Calculated properties

r²SCAN gives a Zn atom (neighbours O at 1.91, 1.98, 2.01 and 2.10 Å; nearest metal Zn at 2.71 Å; 2.88 Å from the defect) at interstitial H (charge +1; as a hydroxyl; nearest metals Zn at 2.4 Å, Zn at 2.5 Å, Zn at 2.5 Å, Zn at 2.6 Å and Zn at 2.8 Å) in amorphous GaZnO_x (Ga/Zn = 1/5) (remark: not checked against measurements; a learned potential made the glass; includes a lasting rearrangement of the glass; without the cell's charged background, about 0.2 eV higher per unit of positive charge; with the core hole its sign may differ) an initial-state Zn 1s core-level binding energy shift relative to the Zn average in the defect-free film of 0.30 eV and an initial-state Zn 1s core-level binding energy shift relative to the same atom in the defect-free structure of 0.51 eV.

r²SCAN predicts that a Zn atom (with a share of the trapped electrons; neighbours O at 1.96, 2.07 and 2.26 Å; nearest metal Zn at 2.45 Å; 1.64 Å from the defect) at an O vacancy (charge 0; the missing O was bonded to 4 Zn; nearest metals Zn at 1.6 Å, Zn at 1.8 Å, Zn at 1.8 Å, Zn at 2.9 Å and Zn at 3.1 Å) in amorphous multicomponent oxide with In, Ga and Zn cations in a mole ratio of 1:3:6 (remark: not checked against measurements; a learned potential made the glass; with the core hole its sign may differ) has an initial-state Zn 1s core-level binding energy shift relative to the Zn average in the defect-free film of 1.05 eV and an initial-state Zn 1s core-level binding energy shift relative to the same atom in the defect-free structure of 0.60 eV.